Calculated properties

## Sc3Ag2Sn (space group Cmmm, no. 65)
r²SCAN results
reflectance (450 nm): 40 %
reflectance (550 nm): 45 %
reflectance (633 nm): 46 %
reflectance (650 nm): 47 %

## NiZnGa2 (space group Cmcm, no. 63)
r²SCAN results
reflectance (450 nm): 63 %
reflectance (550 nm): 58 %
reflectance (633 nm): 56 %
reflectance (650 nm): 56 %

## Ba3GaSb2O9 (space group P-3m1, no. 164)
r²SCAN results
reflectance (450 nm): 8 %
reflectance (550 nm): 4 %
reflectance (633 nm): 7 %
reflectance (650 nm): 8 %

## Ba2RuIrGa6 (space group Fm-3m)
r²SCAN results
reflectance (450 nm): 45 %
reflectance (550 nm): 44 %
reflectance (633 nm): 44 %
reflectance (650 nm): 43 %

## Y2NiSi3 (space group Fmmm, no. 69)
r²SCAN results
reflectance (450 nm): 43 %
reflectance (550 nm): 44 %
reflectance (633 nm): 51 %
reflectance (650 nm): 51 %

## Ag2ScZr2S6 (space group P-31m, no. 162)
r²SCAN results
reflectance (450 nm): 33 %
reflectance (550 nm): 34 %
reflectance (633 nm): 30 %
reflectance (650 nm): 29 %

## Y3RuAl3 (space group C2/m, no. 12)
r²SCAN results
reflectance (450 nm): 49 %
reflectance (550 nm): 51 %
reflectance (633 nm): 52 %
reflectance (650 nm): 53 %

## Tb2Ru3Ge5 (space group Ibam, no. 72)
r²SCAN results
reflectance (450 nm): 44 %
reflectance (550 nm): 45 %
reflectance (633 nm): 44 %
reflectance (650 nm): 44 %

## PdAgAu2 (space group P4/mmm)
r²SCAN results
reflectance (450 nm): 51 %
reflectance (550 nm): 52 %
reflectance (633 nm): 62 %
reflectance (650 nm): 63 %

## MgRu2As2 (space group I4/mmm, no. 139)
r²SCAN results
reflectance (450 nm): 42 %
reflectance (550 nm): 49 %
reflectance (633 nm): 41 %
reflectance (650 nm): 40 %

## Tb4Rh7Sb6 (space group Im-3m, no. 229)
r²SCAN results
reflectance (450 nm): 43 %
reflectance (550 nm): 49 %
reflectance (633 nm): 55 %
reflectance (650 nm): 55 %

## BaMg2NiIn (space group P4/mmm)
r²SCAN results
reflectance (450 nm): 54 %
reflectance (550 nm): 54 %
reflectance (633 nm): 50 %
reflectance (650 nm): 49 %